{"formula": "CaPd2Sb", "sg": "R-3m", "xc": "DFT (r2SCAN)", "magnitude of CQ(Pd) [MHz]": 145, "highest pure quadrupole resonance frequency of palladium [MHz]": 43.6, "Sb-site Vzz [×10²¹ V/m²]": 2.38, "Sb quadrupolar asymmetry parameter ηQ": 0.00, "magnitude of CQ(Sb) [MHz]": 31.3, "highest pure quadrupole resonance frequency of antimony [MHz]": 9.39}
{"formula": "ScRuCuZn", "sg": "Pmmm", "xc": "DFT (r2SCAN)", "magnitude of CQ(Ru) [MHz]": 108, "highest pure quadrupole resonance frequency of ruthenium [MHz]": 30.6, "Cu-site Vzz [×10²¹ V/m²]": 3.66, "Cu quadrupolar asymmetry parameter ηQ": 0.23, "magnitude of CQ(Cu) [MHz]": 19.5, "highest pure quadrupole resonance frequency of copper [MHz]": 9.82}
{"formula": "Ti2NiAs", "sg": "P21/m", "xc": "DFT (r2SCAN)", "magnitude of CQ(As) [MHz]": 10.4, "highest pure quadrupole resonance frequency of arsenic [MHz]": 5.30}
{"formula": "BaSr2TiO5", "sg": "Immm", "xc": "DFT (r2SCAN)", "magnitude of CQ(Sr) [MHz]": 50.1, "highest pure quadrupole resonance frequency of strontium [MHz]": 8.13, "Ti-site Vzz [×10²¹ V/m²]": 1.59, "Ti quadrupolar asymmetry parameter ηQ": 0.55, "magnitude of CQ(Ti) [MHz]": 9.51, "highest pure quadrupole resonance frequency of titanium [MHz]": 1.97}
{"formula": "Sc2Hf3TaN6", "sg": "C2/m", "xc": "DFT (r2SCAN)", "magnitude of CQ(Ta) [MHz]": 211, "highest pure quadrupole resonance frequency of tantalum [MHz]": 44.2}
{"formula": "Ba2MgC6O6N6", "sg": "R-3", "xc": "DFT (r2SCAN)", "magnitude of CQ(Mg) [MHz]": 2.35, "highest pure quadrupole resonance frequency of magnesium [MHz]": 0.705, "C-site Vzz [×10²¹ V/m²]": 3.05, "C quadrupolar asymmetry parameter ηQ": 0.17, "O-site Vzz [×10²¹ V/m²]": 12.4, "O quadrupolar asymmetry parameter ηQ": 0.95}
{"formula": "LaMgSiH", "sg": "P4/nmm", "xc": "DFT (r2SCAN)", "magnitude of CQ(Mg) [MHz]": 1.70, "highest pure quadrupole resonance frequency of magnesium [MHz]": 0.511, "Si-site Vzz [×10²¹ V/m²]": 1.76, "Si quadrupolar asymmetry parameter ηQ": 0.00, "H-site Vzz [×10²¹ V/m²]": -0.16, "H quadrupolar asymmetry parameter ηQ": 0.00}
{"formula": "MnIn(BO3)2", "sg": "P-1", "xc": "r2SCAN+U", "magnitude of CQ(In) [MHz]": 187, "highest pure quadrupole resonance frequency of indium [MHz]": 31.1, "B-site Vzz [×10²¹ V/m²]": 2.75, "B quadrupolar asymmetry parameter ηQ": 0.17, "magnitude of CQ(B) [MHz]": 2.70, "highest pure quadrupole resonance frequency of boron [MHz]": 1.36}